crystal, case, functional, remark, ¹⁷O quadrupole coupling constant (C_Q) [MHz]
amorphous InGaZnO4, "O atom (bonded to 1 In, 1 Ga and 1 Zn; 3.01 Å from the defect) at interstitial H (charge -1; as H on metal; nearest metals Ga at 1.7 Å, Zn at 1.7 Å, Ga at 3.0 Å, In at 3.3 Å and Ga at 3.4 Å)", LAK on r2SCAN geometries, such values missed their lab check; a learned potential made the glass; the structure isn't a minimum in HSE06; usually not the lowest form at this charge, 4.68